Within MACE-MPA-0 (machine-learned potential), Cr₂Te₄V (C2/m, #12) (biaxially strained by -1% in the (001) plane) is found to have an energy difference ΔE with respect to the unstrained lattice of 1.483 meV atom⁻¹ and a mean in-plane stress σ_∥ (positive = tensile) of -0.998 GPa.
HfO₈Ti₂Zr (P-4m2, #115) (biaxially strained by -2.4% in the (110) plane) was studied in DFT-r2SCAN, where its energy difference ΔE with respect to the unstrained lattice equals 10.22 meV atom⁻¹ and its mean in-plane stress σ_∥ (positive = tensile) equals -5.136 GPa.
Within DFT (LDA), CeCo₄Si₄Y (C2/m, #12) ((001)-plane biaxial strain: +2%, cell clamped out of plane) is found to have an energy difference ΔE with respect to the unstrained lattice of 12.71 meV atom⁻¹ and a mean in-plane stress σ_∥ (positive = tensile) of 7.064 GPa.
Within GFN1-xTB (tight binding), a sheet of WS2 (-0.75% biaxial strain in its plane) is found to have an energy difference ΔE with respect to the unstrained lattice of 1.487 meV atom⁻¹ and an average in-plane stress σ_2D (+ tensile, − compressive) of -1.082 N/m.